First-principles data

With r²SCAN, we obtain for Al2Fe [#70] (remark: doubtful: it includes the strain energy of another functional's geometry) an enthalpy of formation of -0.19 eV atom⁻¹. Experimentally, Al2Fe (P-1) has a formation enthalpy of -81.46 kJ/mol, or -0.2814 eV/atom (298 K).